CaGaGe in C2/m was studied in r2SCAN, where its spectral reflectance R(λ) at 450 nm equals 55 %, its spectral reflectance R(λ) at 550 nm equals 54 %, its spectral reflectance R(λ) at 633 nm equals 52 % and its spectral reflectance R(λ) at 650 nm equals 52 %.

La$_6$SbSi$_2$Te$_3$ in C2/m was studied in r2SCAN+rVV10, where its spectral reflectance R(λ) at 450 nm equals 35 %, its spectral reflectance R(λ) at 550 nm equals 33 %, its spectral reflectance R(λ) at 633 nm equals 31 % and its spectral reflectance R(λ) at 650 nm equals 31 %.

Within r2SCAN+rVV10, CaSr$_4$Te$_8$Y$_3$ in R$\bar{3}$m is found to have a spectral reflectance R(λ) at 450 nm of 20 %, a spectral reflectance R(λ) at 550 nm of 14 %, a spectral reflectance R(λ) at 633 nm of 10 % and a spectral reflectance R(λ) at 650 nm of 10 %.

Within r2SCAN, FeRuSi$_2$ in Pmma is found to have a spectral reflectance R(λ) at 450 nm of 45 %, a spectral reflectance R(λ) at 550 nm of 44 %, a spectral reflectance R(λ) at 633 nm of 43 % and a spectral reflectance R(λ) at 650 nm of 43 %.